Calculated properties

Compound	Space group	System	Method	Remark	Result
F adsorbed on clean Al(110), coverage 8.9 nm⁻²	-	0.90 nm² surface cell	rev-vdW-DF2//r2SCAN+rVV10	a rebuilt layer, which a real surface needn't reach; r2SCAN+rVV10 missed its lab check on level shifts	vacuum level relative to the Fermi level 5.60 eV; work function shift with respect to the unmodified surface 1.34 eV
Ce-alloyed polar Pca2₁ Hf0.5Zr0.5O2 with Ce on 6.25% of cation sites	-	(001) film with ε_xx = ε_yy = -1% in the film plane, one Hf15Zr15Ce2O64 SQS supercell, homogeneous reversal via space group Pbcm, O atoms traversing the cation planes	r2SCAN+rVV10	not checked against measurements	energy barrier for polarization reversal 142.3 meV per formula unit; total energy change on polarization reversal with the dopant configuration frozen -0.1 meV per formula unit; P_s along c (ΔP/2) 68.0 μC/cm2
transformation of H2O2 plus GeH2(OH)(GeH3) into H2O plus GeH2(OH)(OGeH3) under aqueous conditions	-	1 M in pure H2O, no dissociation, no explicit solvent waters	PBE0-D3(BJ)/SMD//B3LYP-D4	checked against only a few measurements	reaction Gibbs energy Δ_rG at 25 °C -354.2 kJ mol⁻¹
the aqueous cleavage of the Si-O bond of Si(OH)3-OSi(OH)3 (a cluster model of SiO2) by H3PO4	-	3 further explicit waters, etchant at 1 mol/L, associative path	ωB97M-V/SMD//B3LYP-D4	this method missed its lab check	ΔE_elec of the product complex vs. separated reactants -56.0 kJ mol⁻¹
amorphous HfO2 with an initial OH density of 6.7 × 10¹⁴ cm⁻², after adsorbing 0.8 × 10¹⁴ HCl cm⁻²	-	1.20 nm² surface cell	r2SCAN+rVV10	a rebuilt layer, which a real surface needn't reach; one patch of a glass that a learned potential made	pre-modification mean Bader charge of surface Hf that becomes bonded to 1 added Cl 2.67 e; final-state mean Bader charge of surface hafnium bonded to 1 added Cl 2.71 e; mean Hf–O back-bond length before modification, for back bonds that stay intact, surface Hf bonded to 1 of the added Cl 2.102 Å; mean Hf–O back-bond length after modification, intact back bonds of surface Hf bonded to 1 added Cl 2.184 Å
SiC	P63mc	Bi on Si's site at the single Shockley stacking fault (4,2) on (0001), 6H polytype, Zhdanov numbers counted towards the Si face, charge +1	PBEsol on r2SCAN geometries	not checked against measurements	dopant segregation energy at the site closest to the fault plane, taken from the side of the polar fault with the lower dopant energy, negative values meaning segregation is favored 0.074 eV; minimum segregation energy over sites near the planar fault, for the side of the polar fault on which the defect has the lower energy, negative if bound to the fault 0.021 eV
BN	F-43m	Zr on B's site, charge +1, no free-carrier scattering, 1e20 defects/cm³	PBEsol (partly with r2SCAN force constants) + T-matrix and Boltzmann transport	the same calculation in r2SCAN missed its lab check on dopants that give free carriers; the defect's scattering is probably a little low; from a small supercell, whose images affect the defect strongly	lattice thermal conductivity κ_L at 200 K 334 W m-1 K-1; lattice thermal conductivity κ_L at 400 K 268 W m-1 K-1; lattice thermal conductivity κ_L at 600 K 239 W m-1 K-1
the reaction CH2CHC* → CHCHC* + H* on Ni(111)	-	-	harmonic transition-state theory on r2SCAN+rVV10//rev-vdW-DF2	the same calculation in rev-vdW-DF2 missed its lab check on barriers	log₁₀ of the forward rate constant k_f (s⁻¹) at 200 °C 9.9; log₁₀ of the forward rate constant k_f (s⁻¹) at 300 °C 10.4; log₁₀ of the forward rate constant k_f (s⁻¹) at 400 °C 10.8; log10 of the reverse rate constant in s⁻¹ at 300 °C, per site at unit coverages 8.5